Computed values

We ran r²SCAN on SrNiGa3 in Cmcm and found that its total magnetic moment per atom is 0.00 Bohr magnetons per atom.
We ran r²SCAN on AgLuTe2 in P-421m, tetragonal and found that its total magnetic moment per atom is 0.00 Bohr magnetons per atom.